With the Boltzmann equation for a metal (r2SCAN, scaled by Ziman's formula, with PBEsol's spin-orbit correction), we obtain for ordered Hf0.4Zr0.6B2 [P6/mmm] (spin-orbit: if heavy) an electrical resistivity due to phonon scattering at 77 K in the Ziman approximation, using r2SCAN with any correction for spin-orbit interaction of 0.33 μΩ·cm. With the Boltzmann equation for a metal (r2SCAN, scaled by Ziman's formula, with PBEsol's spin-orbit correction), we obtain for the strontium bismuth oxide Sr7Bi3O2 [I4/mmm] an electrical resistivity due to phonon scattering at 77 K in the Ziman approximation, using r2SCAN with any correction for spin-orbit interaction of 22.19 μΩ·cm. Calculations on Sc4As3Te [R-3m] (spin-orbit: if heavy) with the Boltzmann equation for a metal (r2SCAN, scaled by Ziman's formula, with PBEsol's spin-orbit correction) yield an electrical resistivity due to phonon scattering at 77 K in the Ziman approximation, using r2SCAN with any correction for spin-orbit interaction of 3.30 μΩ·cm. With the Boltzmann equation for a metal (r2SCAN, scaled by Ziman's formula, with PBEsol's spin-orbit correction), we obtain for the sodium indium telluride NaIn5Te6 [P-3m1] (spin-orbit: if heavy) an electrical resistivity due to phonon scattering at 77 K in the Ziman approximation, using r2SCAN with any correction for spin-orbit interaction of 10.76 μΩ·cm. With the Boltzmann equation for a metal (r2SCAN, scaled by Ziman's formula, with PBEsol's spin-orbit correction), we obtain for Pd2AgHg [P4/mmm] an electrical resistivity due to phonon scattering at 77 K in the Ziman approximation, using r2SCAN with any correction for spin-orbit interaction of 0.65 μΩ·cm. With the Boltzmann equation for a metal (r2SCAN, scaled by Ziman's formula, with PBEsol's spin-orbit correction), we obtain for Zr2BeSiTe [P-6m2] (spin-orbit: if heavy) an electrical resistivity due to phonon scattering at 77 K in the Ziman approximation, using r2SCAN with any correction for spin-orbit interaction of 2.84 μΩ·cm. With the Boltzmann equation for a metal (r2SCAN, scaled by Ziman's formula, with PBEsol's spin-orbit correction), we obtain for the scandium mercury oxide Sc3HgO [Pm-3m] (spin-orbit: if heavy) an electrical resistivity due to phonon scattering at 77 K in the Ziman approximation, using r2SCAN with any correction for spin-orbit interaction of 2.35 μΩ·cm. Calculations on Pt2Ga [Fm-3m] (spin-orbit: if heavy) with the Boltzmann equation for a metal (r2SCAN, scaled by Ziman's formula, with PBEsol's spin-orbit correction) yield an electrical resistivity due to phonon scattering at 77 K in the Ziman approximation, using r2SCAN with any correction for spin-orbit interaction of 0.95 μΩ·cm. Calculations on Lu3B3N [P-3m1] (spin-orbit: if heavy) with the Boltzmann equation for a metal (r2SCAN, scaled by Ziman's formula, with PBEsol's spin-orbit correction) yield an electrical resistivity due to phonon scattering at 77 K in the Ziman approximation, using r2SCAN with any correction for spin-orbit interaction of 1.99 μΩ·cm. Calculations on ScHf3B2BiS [P3m1] (spin-orbit: if heavy) with the Boltzmann equation for a metal (r2SCAN, scaled by Ziman's formula, with PBEsol's spin-orbit correction) yield an electrical resistivity due to phonon scattering at 77 K in the Ziman approximation, using r2SCAN with any correction for spin-orbit interaction of 6.20 μΩ·cm. Calculations on B27 HfB (spin-orbit: if heavy) with the Boltzmann equation for a metal (r2SCAN, scaled by Ziman's formula, with PBEsol's spin-orbit correction) yield an electrical resistivity due to phonon scattering at 77 K in the Ziman approximation, using r2SCAN with any correction for spin-orbit interaction of 2.19 μΩ·cm. Calculations on Ta [Im-3m] with the Boltzmann equation for a metal (r2SCAN, scaled by Ziman's formula, with PBEsol's spin-orbit correction) yield an electrical resistivity due to phonon scattering at 77 K in the Ziman approximation, using r2SCAN with any correction for spin-orbit interaction of 2.85 μΩ·cm. With the Boltzmann equation for a metal (r2SCAN, scaled by Ziman's formula, with PBEsol's spin-orbit correction), we obtain for Lu4SiAsSe2 [P2/m] (spin-orbit: if heavy) an electrical resistivity due to phonon scattering at 77 K in the Ziman approximation, using r2SCAN with any correction for spin-orbit interaction of 2.97 μΩ·cm. With the Boltzmann equation for a metal (r2SCAN, scaled by Ziman's formula, with PBEsol's spin-orbit correction), we obtain for CsIn2SbAs [Pmmn] (spin-orbit: if heavy) an electrical resistivity due to phonon scattering at 77 K in the Ziman approximation, using r2SCAN with any correction for spin-orbit interaction of 10.96 μΩ·cm. Calculations on Ta3Cr8Al intermetallic [P3m1] with the Boltzmann equation for a metal (r2SCAN, scaled by Ziman's formula, with PBEsol's spin-orbit correction) yield an electrical resistivity due to phonon scattering at 77 K in the Ziman approximation, using r2SCAN with any correction for spin-orbit interaction of 4.15 μΩ·cm. With the Boltzmann equation for a metal (r2SCAN, scaled by Ziman's formula, with PBEsol's spin-orbit correction), we obtain for the molybdenum rhenium boride MoRe2B [Cmcm] (spin-orbit: if heavy) an electrical resistivity due to phonon scattering at 77 K in the Ziman approximation, using r2SCAN with any correction for spin-orbit interaction of 5.39 μΩ·cm. Calculations on Rb3Au3Zn4 intermetallic [P-3m1] with the Boltzmann equation for a metal (r2SCAN, scaled by Ziman's formula, with PBEsol's spin-orbit correction) yield an electrical resistivity due to phonon scattering at 77 K in the Ziman approximation, using r2SCAN with any correction for spin-orbit interaction of 5.05 μΩ·cm. With the Boltzmann equation for a metal (r2SCAN, scaled by Ziman's formula, with PBEsol's spin-orbit correction), we obtain for In4Te2Se3 [P-3m1] (spin-orbit: if heavy) an electrical resistivity due to phonon scattering at 77 K in the Ziman approximation, using r2SCAN with any correction for spin-orbit interaction of 14.42 μΩ·cm. With the Boltzmann equation for a metal (r2SCAN, scaled by Ziman's formula, with PBEsol's spin-orbit correction), we obtain for AcMg2Ag4 [I4/mmm] (spin-orbit: if heavy) an electrical resistivity due to phonon scattering at 77 K in the Ziman approximation, using r2SCAN with any correction for spin-orbit interaction of 3.86 μΩ·cm. Calculations on Os2O3Br4 [Pmmm] (spin-orbit: if heavy) with the Boltzmann equation for a metal (r2SCAN, scaled by Ziman's formula, with PBEsol's spin-orbit correction) yield an electrical resistivity due to phonon scattering at 77 K in the Ziman approximation, using r2SCAN with any correction for spin-orbit interaction of 3.71 μΩ·cm. Calculations on LuPd2Cu2 intermetallic [Cmmm] (spin-orbit: if heavy) with the Boltzmann equation for a metal (r2SCAN, scaled by Ziman's formula, with PBEsol's spin-orbit correction) yield an electrical resistivity due to phonon scattering at 77 K in the Ziman approximation, using r2SCAN with any correction for spin-orbit interaction of 2.29 μΩ·cm. With the Boltzmann equation for a metal (r2SCAN, scaled by Ziman's formula, with PBEsol's spin-orbit correction), we obtain for HfZrAl5Si [Pmma] an electrical resistivity due to phonon scattering at 77 K in the Ziman approximation, using r2SCAN with any correction for spin-orbit interaction of 2.98 μΩ·cm. Calculations on rock-salt HfN with the Boltzmann equation for a metal (r2SCAN, scaled by Ziman's formula, with PBEsol's spin-orbit correction) yield an electrical resistivity due to phonon scattering at 77 K in the Ziman approximation, using r2SCAN with any correction for spin-orbit interaction of 2.36 μΩ·cm. Calculations on WRhPd intermetallic [Imm2] (spin-orbit: if heavy) with the Boltzmann equation for a metal (r2SCAN, scaled by Ziman's formula, with PBEsol's spin-orbit correction) yield an electrical resistivity due to phonon scattering at 77 K in the Ziman approximation, using r2SCAN with any correction for spin-orbit interaction of 2.13 μΩ·cm.